Calculated properties

Within MACE-MPA-0 (machine-learned potential), Ga2ScZr6N3 (space group #12) is found to have a softest optical mode frequency at q = 0 (negative if unstable) of 63.50 cm⁻¹.
Cd4SSe2Te (space group #160) (biaxial ε∥ = -2%, (10-10) plane) was studied in HISS, where its mean atomic volume equals 28.5 Å³/atom.
RbSr2Ca3 (space group P4/mmm) was studied in MS-PBEl (remark: doubtful: it includes the strain energy of another functional's geometry), where its heat of formation equals 0.12 eV/atom.
HgCd5Se6 (space group #157) was studied in PBEsol (remark: without LO-TO splitting), where its maximum zone-center phonon frequency (no LO-TO splitting) equals 192 cm⁻¹.
Within r2SCAN, Ru5Rh (space group P-62m) is found to have a ρph(300 K) in the ab plane of 12.69 uOhm cm, a c-axis electron-phonon resistivity at 300 K of 9.166 uOhm cm, a total EPC strength λ of 0.471 and a mean free path le of conduction electrons at 300 K of 7.140 nm.
Within HSE06, wolframite-type nickel molybdate (space group #13) (biaxial ε∥ = +1%, (010) plane) (remark: not the ground state) is found to have a lattice constant a of 4.650 Å, a b of 5.635 Å, a length of lattice vector c of 4.898 Å, a density ρ of 5.658 g/cm3, an avg. NN distance rNN of 1.852 Å and a minimum distance from Ni to its nearest neighbors of 2.049 Å.
AlGaNiAg (space group #99) was studied in PBEsol, where its direction-averaged ρλ equals 10.69 10⁻¹⁶ Ω m², its basal-plane ρλ equals 10.42 10⁻¹⁶ Ω m², its product of resistivity and electron mean free path along the c direction equals 11.28 10⁻¹⁶ Ω m², its νH equals 0.384, its longitudinal wave velocity of the polycrystalline aggregate equals 4.613 km/s and its aggregate shear-wave velocity VS equals 2.002 km/s.
AlIn4P2As3 (space group #160) was studied in PBEsol, where its softest optical mode frequency at q = 0 (negative if unstable) equals 33.16 cm⁻¹, its orientation-averaged phonon thermal conductivity at 300 K equals 18.52 W/m-K, its κL (⊥ c, 300 K) equals 20.79 W/m-K and its mean κ_lat of the monoisotopic crystal at T = 300 K equals 18.56 W/m-K.
Within PBEsol, Sc4NbV3Si4 (space group I-42m) is found to have a mean atomic volume of 16.6 Å³/atom.
Within PBEsol, TaTi2Ge (space group #225) (remark: without LO-TO splitting) is found to have a maximum zone-center phonon frequency (no LO-TO splitting) of 256 cm⁻¹.
Within PBE0+SOC, Sr6SSe3Te2 (space group #12) (fixed Ba6SSe3Te2 cell) is found to have a calculated min. direct gap of 3.326 eV.
Zn5Au (space group #189) (biaxial ε∥ = -1.5%, (0001) plane) was studied in PBEsol, where its softest optical mode frequency at q = 0 (negative if unstable) equals 77.12 cm⁻¹.
MgCa2SbAs (space group #36) was studied in OFR2, where its mean atomic volume equals 26.4 Å³/atom.
magnesium cyanamide (MgCN2) (space group #166) (biaxial ε∥ = -1%, (0001) plane) was studied in r2SCAN, where its softest optical mode frequency at q = 0 (negative if unstable) equals 265.6 cm⁻¹, its average high-frequency dielectric constant equals 3.220, its direction-averaged n(0) equals 1.794 and its signed birefringence (nε − nω) equals 0.507.
WVNb (space group #156) was studied in MACE-MPA-0 (machine-learned potential), where its bulk elastic modulus equals 236 GPa.
Within rVV10, Ta3ZrSi3GeTe4 (space group #8) is found to have a density of states N(E) averaged over approximately EF ± 0.4 eV of 0.409 states/eV per atom, a polycrystalline shear modulus in the Voigt-Reuss-Hill approximation of 30.60 GPa, a polycrystalline Young's modulus (Hill) of 77.29 GPa, a highest Gamma-point phonon wavenumber of the calculated cell of 375.5 cm⁻¹, an energy of mixing ΔE_mix (reference states: ZrTa3Si4Te4 and ZrTa3Ge4Te4, both in space group I4mm) of 3.774 meV/atom and a νH of 0.263.